When S substituting for Te (site 3 of 3) in BiSb3Se3Te3 (Cm) (1 in 9) is calculated with PBE+D3(BJ), the substitution energy is -0.2 eV. We ran PBEsol on the Fe_i^{0} defect in ilmenite (TiFeO3) (40-site supercell) and found that its DOS within ~0.4 eV of EF is 0.386 states/eV per atom, its spin polarization near EF is -98.08 %, its net magnetic moment of the simulation cell (spin only) is 34 μ_B and its maximum local spin moment is 3.218 μ_B. We ran PBEsol on a film, in (010) orientation, of PtGe (about 7 Å thick, with zirconium in place of the outermost platinum) and found that its average distance from each atom to its closest neighbor is 2.613 angstrom, its height difference Δz between the highest and lowest atoms is 6.583 angstrom and its substituent–host nearest-neighbor distance in the film is 2.742 angstrom. We ran PBE on the (11-20) hcp Hf surface (8.0 Å thick) (remark: doubtful) and found that its DOS within ~0.2 eV of EF is 0.795 states/eV per atom. We ran PBEsol on SrPbLa4O8 (Amm2, No. 38) and found that its hole effective mass (harmonic mean over directions) is 2.759 m₀. When the V_O^{0} defect (site 2 of 4) in ZrSiO4 (Imm2, No. 44) (36-site supercell) is calculated with PBEsol, the mean radial displacement of the defect's first coordination shell (positive outward) is -0.339 angstrom and the maximum displacement of a host atom from its unrelaxed position is 0.343 angstrom. We ran PBE on Ga2AlN2P (Cm) and found that its VRH shear modulus G is 72.76 GPa, its VRH Young's modulus is 181.7 GPa, its Poisson's ratio νH in the Hill approximation is 0.248 and its empirical-model Hv is 10.99 GPa. When the (100) tetragonal LaOCl surface (4.1 Å thick) is calculated with WC (remark: doubtful: it includes the strain energy of another functional's geometry), the surface energy is 0.6 J/m^2. When a two-dimensional structure of WMoO6 (Pmc21, No. 26) (thickness 1 layer) is calculated with rVV10 (remark: doubtful), the ionization energy is 8.2 eV. When the (10-10) surface of 6H-ZnS (P63mc) (7.6 Å film) is calculated with PBEsol, the calculated band-gap energy is 1.0 eV. Experiment gives bulk ZnS (6H, P63mc) a band gap of 3.84 eV. When a two-dimensional structure of MoSeTe (R3m, No. 160) (thickness of 2 layers) is calculated with PBE+D3(BJ), the average distance from each atom to its closest neighbor is 2.599 angstrom, the height difference Δz between the highest and lowest atoms is 10.13 angstrom and the average layer-to-layer distance is 6.637 angstrom. We ran r2SCAN on Ru2FeSn (Fm-3m) (remark: doubtful: it includes the strain energy of another functional's geometry) and found that its ΔHf is -0.1 eV/atom. When the (11-20) GaAlNP surface (P3m1, No. 156) (5.3 Å thick) is calculated with PBEsol, the ionization energy is 5.4 eV. When the Ga_Si defect (next to 3 Si and 1 Sn) in SnSi7 (P-43m, No. 215) (substituted fraction x = 1/28) is calculated with PBE, the a is 5.619 angstrom, the mean distance between the dopant and its 4 nearest neighbours is 2.466 angstrom and the ΔV_atom/V_atom is 0.443 %. When TiTaCo2Si2 (Pmn21, No. 31) is calculated with MACE-MPA-0 (machine-learned potential), the VRH shear modulus G is 110.4 GPa and the VRH Young's modulus is 284.2 GPa. We ran PBE on TaMoN2 (Pmm2, No. 25) and found that its DOS within ~0.4 eV of EF is 0.399 states/eV per atom.